Calculated properties

According to PBEsol ΔSCF on r2SCAN+rVV10 geometries, a surface Ti atom (bonded to H and 8 Si, and to C of the adsorbate; level with the adsorbate-free surface's top heavy atom; one of 2 alike) beside intact adsorbed Ti(OiPr)4 on clean (001)-oriented C54 TiSi2 surface (surface coverage 0.64 nm⁻²) (remark: its lab check passed, but had no case like this; the thin slab distorts; the surface is metastable, as it has a lower form) has a Ti 2p3/2 core-level shift with respect to the substrate line of 0.42 eV. According to BEEF-vdW on rev-vdW-DF2 geometries, an ordered monolayer of the amine C8H19N (R-NH2 → RNH2*, R = octyl) on bare tetragonal SrTiO3(001), SrO-ended (remark: this kind of calculation missed its lab check) has an optimal packing density in terms of energy per molecule, comparing 3.3 and 4.95 of 4.95 molecules/nm². According to DFT (PBEsol), iron-doped zinc blende AlN, 8.33 at.% on the cation sublattice (fully relaxed, single Al44Fe4N48 SQS) (remark: not checked against measurements) has a relative energy with respect to the wurtzite phase of 39.0 meV per formula unit. At the transition-state theory on RPBE level, an isolated lead adatom on Ru(0001) at full hydrogen coverage of the fcc hollows (remark: the same calculation in r2SCAN+rVV10 missed its lab check on barriers; the prefactor is assumed, and may be tenfold off; only a scale, as the barrier is under 3 kT) shows a hop frequency per pathway in the easiest direction at 25 °C of 9.6e+11 s⁻¹, a hop frequency per pathway in the easiest direction at 100 °C of 1.7e+12 s⁻¹, a hop frequency per pathway in the easiest direction at 250 °C of 3.8e+12 s⁻¹ and a hop frequency per pathway in the easiest direction at 400 °C of 6.1e+12 s⁻¹. According to DD-PBE0 on HSE06 geometries, a Mg–Sn defect pair (Mg_C–Sn_C) in C [Fd-3m] (q = +2, S = 1, approx. C3v) (remark: such values missed their lab check; probably depends on the cell's size; not corrected for spin contamination) has a spin-spin dipolar zero-field splitting parameter D of 783 MHz and a magnitude of the zero-field splitting parameter E (spin-spin contribution only) of 0.00 MHz. At the HSE06 hybrid DFT level, Au on Zn's site in zinc-blende ZnS [F-43m] (in its lowest form at each charge) (remark: not checked against measurements) shows an Ω_rel for q = -1 with EF at the valence-band maximum of 5.5 Å3, a V_rel (q = -1, EF = CBM) of -4.6 Å3, a gradient of formation energy against tensile biaxial strain, (001) plane, charge -1, p-type limit (EF at VBM) of -21 meV/% and a slope of defect formation energy vs. tensile strain, uniaxial stress along [110], charge -1, Fermi level at the valence band edge of -11 meV/%. At the TASK on r2SCAN geometries level, Cd-substituted InAlP2 (P-4m2, 12.5% of the In sublattice, dopant concentration 1.4×10²¹ cm⁻³) (non-SOC calculation, ordered alloy host at its undoped r2SCAN lattice constants, periodic neutral impurity array) (remark: the same calculation in HSE06 missed its lab check; the band edge that is followed isn't the host's outermost in this method) shows a calculated dopant-induced band-gap change ΔEg between host-derived band edges of -0.046 eV. At the DD-r2SCAN level, substitutional Zn on the Ga site in CuAu-I ordered In0.5Ga0.5As [P-4m2] (ordered alloy, lowest-energy configuration for each charge state) (remark: not checked against measurements) shows a lowest eigenvalue of the elastic dipole tensor in charge state -1, with the Fermi level at the VBM (positive for lattice expansion) of -1.1 eV, a P2 (principal elastic dipole components ordered P1 ≤ P2 ≤ P3, positive = expansive), q = -1, EF = E_VBM of -1.1 eV and a P1 in the -1 charge state for EF = Ev (elastic dipole principal values ordered P1 ≥ P2 ≥ P3, positive for dilatation of the crystal) of 1.0 eV.